First-principles data

According to r2SCAN, S at the Σ5 (210)[001] symmetric tilt grain boundary in bcc Mo (substituting for Mo 0.7 Å from the boundary plane, one solute atom per 0.89 nm²) (remark: this method missed its lab check) has an E_seg relative to a substitutional site in bulk Mo (negative if bound) of -2.70 eV.